Simulation summary

compound  symmetry  method  G_VRH [GPa]  Young's modulus (Voigt–Reuss–Hill average) [GPa]  ω_max(Γ) of the simulation cell [cm^-1]  Poisson's ratio (Hill)  longitudinal sound velocity vl (polycrystalline) [km/s]  isotropic aggregate VS [km/s]
monoclinic CdCu2SSnTe3  Cm  PET-OMat-S (machine-learned potential)  18.67  49.50  272.2  0.326  3.578  1.819